First-principles data

W3O6(BO3)2 (Cm) by r2SCAN -> magnetization M 0.00 Bohr magnetons per atom
Hf₂TlS (P6̄m2) by isotropic Eliashberg theory in PBEsol -> superconducting Tc within the isotropic approximation to Eliashberg theory 0.0 K
Na₂TlAgF₆ (R3) by r2SCAN (remark: without LO-TO splitting) -> ω_max(Γ) 425 cm^-1
Na₂SrZnSb₂ (Pmn2₁) by r2SCAN -> magnetization M 0.00 Bohr magnetons per atom
Na3PO2S2 (Cmc21) by r2SCAN+rVV10 -> enthalpy of formation -1.71 eV atom⁻¹
Ba₂AuP₇ (P2₁/m) by r2SCAN+rVV10 -> computed minimum direct energy gap 1.76 eV
RbSbTe2 (R-3m), temperature: 300 by PET-OMAD, anharmonic (SCPH) (on a structure that the potential relaxed and DFT didn't) -> minimum static SCPH frequency in the supercell at room temperature with a machine-learning interatomic potential 24 cm^-1, lowest static phonon frequency among unit-cell-doubling modes at room temperature from SCPH using a machine-learning interatomic potential 24 cm^-1, lowest static optical phonon frequency at Γ, if that mode is polar (SCPH, ML potential, 300 K) 53 cm^-1, anharmonicity measure σ^A at room temperature (SCPH, MLIP) 0.35, MLIP-based SCPH lattice vibrational free energy at room temperature -81.8 meV atom⁻¹, onset temperature of phonon stability (SCPH, ML potential) 0.0 K
AcAlSi (P6̄m2) by PBE -> enthalpy of formation -0.58 eV atom⁻¹
Li₃BaC₂ (C2/m) by PBEsol -> magnetization M 0.00 Bohr magnetons per atom
CaTiO₃ (calcium titanate) (R3c) by r2SCAN -> crystal density 3.98 g/cm^3, energy of cohesion 6.50 eV atom⁻¹ [experimental value: CaTiO3 (monoclinic): density 4.02 g/cm³]
Ti₂SnO₅ (P2₁/c) by r2SCAN -> enthalpy of formation -2.82 eV atom⁻¹
WMoSe₄ (Pmm2) by r2SCAN+D4 -> computed Kane energy EP of the lowest direct interband transition 2.42 eV, computed optical absorption edge minus bandgap 0.19 eV